{"compound": "interstitial-type F defect near the boundary of non-crystalline HfO2 on non-crystalline InGaZn4O7", "system": "d = 0.4 Å from interface 2 into a-InGaZn4O7, bonding: 2 Hf (q = +1), 1 Hf (q = -1)", "method": "HSE06 hybrid DFT", "remark": "one site in one model; the glass itself may hold the carrier; includes a wider rearrangement of the stack; involves a charge at which the stack's own anions bond to each other; the defect moves or rebonds away from this site; its depth differs with its charge; this method missed its lab check", "trap energy E_T − E_V for the +1/-1 transition, with respect to the a-InGaZn4O7 valence band [eV]": 1.71, "trap level (+1/-1) below E_C of a-InGaZn4O7 [eV]": 0.76, "trap energy E_T − E_V for the +1/-1 transition, with respect to the a-HfO2 valence band [eV]": 1.73, "trap level (+1/-1) below E_C of a-HfO2 [eV]": 3.82}